Calculated properties

Nb_Ta substitutional defect in amorphous Ni$_{50}$Ta$_{50}$, mean over sites
functional: PBEsol on r2SCAN geometries
remark: not checked against measurements; a learned potential made the glass; only 2 sites gave a value
E$_{sub}$ with μ_Nb and μ_Ta set to the bulk elements: 0.03 eV

Nb filling a single Rh vacancy 3.3 Å beneath the MnP-type RhSi(011) surface with Si termination, axes b < a < c
functional: r2SCAN+rVV10 on rescaled rev-vdW-DF2 geometries
remark: the same calculation in rev-vdW-DF2 missed its lab check on pure metals
substitutional energy of Nb at the Rh site (μ_Nb and μ_Rh from the pure solids): 1.77 eV

Zn on Zr's site in amorphous Ni50Zr50, mean over sites
functional: DFT (r2SCAN)
remark: not checked against measurements; a learned potential made the glass; only 2 sites gave a value
E$_{sub}$ with μ_Zn and μ_Zr set to the bulk elements: -0.03 eV

single Ga_Si substitutional defect in the first atomic layer of tetragonal MoSi$_{2}$(110) with mixed Mo/Si termination
functional: r2SCAN+rVV10 on rescaled rev-vdW-DF2 geometries
remark: the same calculation in rev-vdW-DF2 missed its lab check on pure metals
reaction energy of Ga-for-Si substitution by GaH$_{3}$ gas, with 3/2 H$_{2}$(g) and solid Si as by-products: -1.51 eV
E$_{seg}$ (vs. equivalent site 4.5 Å deep, negative when this site is preferred): -0.54 eV

I substituted for one Ti atom 4.2 Å below the TiN(100) surface
functional: RPBE on rescaled rev-vdW-DF2 geometries
remark: the same calculation in rev-vdW-DF2 missed its lab check on pure metals
I-for-Ti substitutional energy with μ(I) = E(HI, gas) − ½E(H$_{2}$, gas) and μ(Ti) = E(solid Ti) per atom: 11.58 eV

Nb in place of one Ni atom 1.4 Å below the Al-terminated NiAl(100) surface
functional: BEEF-vdW on rescaled rev-vdW-DF2 geometries
remark: the same calculation in rev-vdW-DF2 missed its lab check on pure metals; the clean slab may be magnetic; metastable, as a structure with a displaced host atom lies lower
Nb-on-Ni substitutional formation energy E$_{form}$ with chemical potentials from the elemental solids (Ni ferromagnetic): 1.48 eV

substitutional Ir at the Si site 2.6 Å below the Si/Ti-terminated Ti$_{5}$Si$_{3}$(0001) surface
functional: r2SCAN+rVV10 on rescaled rev-vdW-DF2 geometries
remark: the same calculation in rev-vdW-DF2 missed its lab check on pure metals; the slab may have a lower magnetic state; not fully relaxed
substitutional energy of Ir at the Si site (μ_Ir and μ_Si from the pure solids): 0.33 eV

H in place of one Ru atom in the top plane of the stepped Ru(10-15) surface, H sits at the side of the vacancy, whose formation is included
functional: BEEF-vdW on rescaled rev-vdW-DF2 geometries
remark: the same calculation in rev-vdW-DF2 missed its lab check on pure metals
H-for-Ru substitution energy vs. ½ H$_{2}$(g) and bulk Ru: 0.17 eV
E$_{seg}$ (vs. equivalent site 3.9 Å deep, negative when this site is preferred): -2.46 eV

Y_Ir substitutional defect in amorphous Ir$_{45}$Ta$_{55}$, mean over sites
functional: PBEsol on r2SCAN geometries
remark: not checked against measurements; a learned potential made the glass; only 2 sites gave a value
E$_{sub}$ with μ_Y and μ_Ir set to the bulk elements: 2.21 eV

Si-terminated NiSi$_{2}$(111) with one Ni atom 3.8 Å below the surface replaced by Ir
functional: BEEF-vdW on rescaled rev-vdW-DF2 geometries
remark: the same calculation in rev-vdW-DF2 missed its lab check on pure metals
Ir-on-Ni substitutional formation energy E$_{form}$ with chemical potentials from the elemental solids (Ni ferromagnetic): -0.65 eV

Ag_Si in C54-TiSi$_{2}$(131) (Si/Ti termination, site depth 2.8 Å), axes a < b < c
functional: RPBE on rescaled rev-vdW-DF2 geometries
remark: the same calculation in rev-vdW-DF2 missed its lab check on pure metals
substitutional energy of Ag at the Si site (μ_Ag and μ_Si from the pure solids): 2.09 eV
E$_{seg}$ (vs. equivalent site 4.6 Å deep, negative when this site is preferred): -0.19 eV

single Zr_Co defect in the first atomic layer of CoSi$_{2}$(110) (Co/Si termination), Zr relaxes off the site
functional: BEEF-vdW on rescaled rev-vdW-DF2 geometries
remark: the same calculation in rev-vdW-DF2 missed its lab check on pure metals
Zr-on-Co substitutional formation energy E$_{form}$ with chemical potentials from the elemental solids (Co ferromagnetic): 0.04 eV
E$_{seg}$ (vs. equivalent site 3.8 Å deep, negative when this site is preferred): -1.93 eV

Ti-site V in amorphous Ti$_{38}$B$_{25}$N$_{37}$, mean over sites
functional: PBEsol on r2SCAN geometries
remark: not checked against measurements; a learned potential made the glass
E$_{sub}$ with μ_V and μ_Ti set to the bulk elements: 1.00 eV

B_Nb substitutional defect in amorphous Ni$_{60}$Nb$_{40}$, mean over sites
functional: RPBE on r2SCAN geometries
remark: not checked against measurements; a learned potential made the glass; only 2 sites gave a value
E$_{sub}$ with μ_B and μ_Nb set to the bulk elements: 1.23 eV

Ti_Si antisite 0.7 Å below the Si/Ti-terminated TiSi(210) surface, axes b < c < a
functional: RPBE on rescaled rev-vdW-DF2 geometries
remark: the same calculation in rev-vdW-DF2 missed its lab check on pure metals
substitutional energy of Ti at the Si site (μ_Ti and μ_Si from the pure solids): 2.40 eV
E$_{seg}$ (vs. equivalent site 5.0 Å deep, negative when this site is preferred): -0.22 eV

one Al atom filling a monovacancy 1.5 Å beneath the W(100) surface
functional: BEEF-vdW on rescaled rev-vdW-DF2 geometries
remark: the same calculation in rev-vdW-DF2 missed its lab check on pure metals
substitutional energy of Al at the W site (μ_Al and μ_W from the pure solids): 0.39 eV
E$_{seg}$ (vs. equivalent site 4.6 Å deep, negative when this site is preferred): -0.09 eV